Experiment gives CoBr2 (hexagonal, P-3m1) a density of 4.91 g/cm³ (298 K).
Q: What does rev-vdW-DF2 give for CoBr2 in C2/m, No. 12?
A: The density ρ is 5.173 g/cm3, the mean nearest-neighbour distance is 2.544 Å, the lattice constant a is 6.421 Å, the lattice parameter b is 3.691 Å, the cell length c is 5.926 Å and the conventional-cell β is 90.27 degrees.

Q: What does SCAN give for Rb2CdHfS4 in P-6m2, No. 187 (remark: doubtful: it includes the strain energy of another functional's geometry)?
A: The formation energy per atom is -1.02 eV/atom.